Calculated properties

Crystal & Space group & System & Theory & Computed E$_g$^dir [eV] \\
\hline
N$_2$O (nitrous oxide) & Pnma, No. 62 & pressurized to 4 GPa & DD-RSH-CAM & 10.58 \\
Sn$_2$PtS$_4$Se$_2$ & C2/m, No. 12 & +1% (100) biaxial strain & HSE06+D3(BJ) & 1.853 \\